Calculated properties

PBE+U gives monoclinic KGdGeS4 in P2_1 a mean atomic volume of 27 Å³/atom.
GFN1-xTB (tight binding) predicts that cubic Ti4C3N in Pm-3m (ε_[001] = +3%, uniaxial) has a minimum optical phonon frequency ω_min at the Γ point (imaginary modes negative) of 199.5 cm-1.
PBE gives rhombohedral CrCo2Cu in R-3m a net magnetization of 0.1 Bohr magnetons per atom.
RPBE gives trigonal In2Ga3ScN6 in P3m1 a hole effective mass (harmonic mean over directions) of 0.535 m0.
PBEsol gives Ba2NbTiO6 in P4/mmm a minimum optical phonon frequency ω_min at the Γ point (imaginary modes negative) of 97.99 cm-1.
PET-OMAD-S (machine-learned potential) gives cubic Rb in Im-3m (ε_[001] = +3%, uniaxial) a ΔE vs. the undeformed cell of 0.346 meV atom⁻¹ and a uniaxial normal stress (compression negative) of -0.091 GPa.
PBEsol predicts that orthorhombic WMo3Se8 in Imm2 (remark: doubtful: it includes the strain energy of another functional's geometry) has a ΔH_f of -0.7 eV per atom.
PBEsol predicts that tetragonal ZrTaCu2 in P4mm has a mean atomic volume of 16 Å³/atom.
PBEsol gives trigonal Pd3Ni5Ge2Si2 in P3m1 a mean atomic volume of 12 Å³/atom.
PBE+D3(BJ) gives WTaS2Se2 in P-6m2 a cell length a of 3.283 Å, a cell parameter along the c axis of 12.41 Å, a density of 8.409 g/cc, an average nearest-neighbor distance of 2.502 Å, a d_min(S–first shell) of 2.436 Å and a longest S–neighbour distance in the first coordination sphere of 2.436 Å.
rVV10 gives rhombohedral GeSb2S4 in R3m a C33 of 42.90 GPa, a C44 of 24.69 GPa and a Poisson's ratio (Voigt–Reuss–Hill average) of 0.256.
RPBE predicts that orthorhombic ZrS2 in Pca2_1 (ε_[100] = +1.5%, uniaxial) has an average electron effective mass of 0.80 m0.